Simulation summary

surface step SiI* + H* → HI* + Si* over Si-terminated Mo3Si(110) | r²SCAN+rVV10//rev-vdW-DF2 (remark: the same calculation in rev-vdW-DF2 missed its lab check; the path may rise further; only an estimate, as no saddle converged) | activation energy Ea (reference: reactants adsorbed separately): 1.65 eV
reaction in which OH⁻ cleaves the B–O bond of the borosilicate glass model fragment BF2-OSi(OH)3 in an aqueous medium, explicit solvation by 3 further H2O, 1 mol dm⁻³ etchant, associative mechanism as an alternative to the lowest route found | ωB97M-V/C-PCM//B3LYP-D4 (remark: this method missed its lab check; rough, as a constrained structure stands in for a saddle) | Δ‡G at 25 °C (greatest increase from the reactants or any preceding local minimum): 102.4 kJ/mol
PF2 + O⁻ channel of DEA to gaseous POF2 | PBE0-D3(BJ)//ωB97X-D3(BJ) (remark: not checked against measurements) | thermochemical threshold Eth(0 K): 3.69 eV
baddeleyite-type hafnium(IV) oxide, point defect Pb_{Hf}, spin magnetic moments of 1 and 0 μB in charge states -1 and -2, respectively | r²SCAN + one-dimensional multiphonon theory with HSE06 coupling (remark: one charge is never the lowest (negative U); such values missed their lab check badly, and real capture can be far faster) | direct multiphonon electron capture cross-section at 300 K, charge state -1: 9.8e-21 cm²
[In(C3H2O4)(OH)(H2O)3] in water, octahedral, singlet, ligand bound by 2 carboxyl O; ligand, in any protonation state: malonate | B3LYP-D4/C-PCM with 12 explicit outer waters | mean In–O_carboxyl distance: 2.175 angstrom | mean In–O(hydroxo) distance: 2.109 angstrom | d_avg(In–OH₂): 2.228 angstrom | H-bond count with outer waters (solute as donor): 6 | total number of HBs accepted from the outer solvating waters: 6
MgO(111) after surface hydroxylation, with 13.1 OH/nm² in bridging positions, Cl atom (no bond to the surface; accepting 3 H bonds from O) of reacted HCl (split into Cl (with no bond to the surface) and H (on O)), adsorption density 1.09 nm⁻² | HSE06 ΔSCF on r²SCAN+rVV10 geometries (remark: not checked against measurements; other products may be lower) | ΔBE(Cl 2p3/2) vs. Cl bonded to H in HCl(g): -7.04 eV
SiO2/4H-SiC (polar faces), Si atom (bonded to 2 O at 1.63 to 1.64 Å and 1 C at 1.91 Å; 1.8 Å from the defect's centre; 1.2 Å into the amorphous SiO2 from the interface at the C face (000-1) of 4H-SiC) at an O vacancy (charge -1; spin moment 1 μB; 1.7 Å into the amorphous SiO2 from the interface at the C face (000-1) of 4H-SiC) in a stack | DFT-HSE06 (remark: one small model of the interface) | q_IAO(Si) in the ground state: 1.19 e
the reaction C2H5* → CH3* + CH2* on Si-terminated Mo5Si3(110) | r²SCAN+rVV10//rev-vdW-DF2 (remark: not checked against measurements) | surface reaction energy ΔE, each adsorbate in its own cell: -0.11 eV